Task: estimate the DFT (r2SCAN) result for orthorhombic MgZr₂Ir₂ [Immm, #71] (remark: metallic, and in good metals electrons carry most of the heat).
Answer: Pugh's ductility index (B/G) 3.67, longitudinal sound velocity vL 4.51 km/s, shear sound velocity 2.02 km/s, vm 2.28 km/s, Debye temperature 256 K and κph,min 0.68 W/(m·K)

Task: estimate the r²SCAN+rVV10 result for monoclinic C₄H₆CuN₆Na₂O₄ [P2/c, #13].
Answer: total magnetic moment per atom 0.00 Bohr magnetons per atom